When AgBC4P4 (space group P-43m) is calculated with LMBJ, the effective mass of electrons is 2.30 mₑ.
When Pt5InAl4 (space group P4/mmm) is calculated with PET-OMAD-S (machine-learned potential) (remark: doubtful: the cell is unstable against strain in DFT), the C44 is 4.64 GPa and the polycrystalline Poisson's ratio ν (Hill average) is 0.449.
We ran DFT-PBEsol on Rh6Zn3Al2Ga (space group Cmmm) and found that its bulk elastic modulus is 208 GPa.
We ran DFT-PBEsol on NiCuAl (space group Imma) (at 1.5 GPa) and found that its mean atomic volume is 12.1 A^3/atom.
When In3Ga2As2Sb3 (space group Cm) is calculated with PET-OMAD-S (machine-learned potential), the Debye temperature ΘD from the average sound velocity is 217.5 K.
When NbSnS2Se2 (space group P-3m1) (-0.5% biaxial strain in the (0001) plane) is calculated with r2SCAN+D3(BJ), the (0001) out-of-plane strain is 0.351 %.
When YLuSi2O7 (space group C2) (on the lattice of YLuGe2O7) is calculated with LMBJ (remark: doubtful), the orientationally averaged effective hole mass (harmonic average) is 3.944 mₑ.
When Pb2Zn3HgTe6 (space group C2/m) is calculated with PET-OMAD-S (machine-learned potential), the mean atomic volume is 26.6 A^3/atom.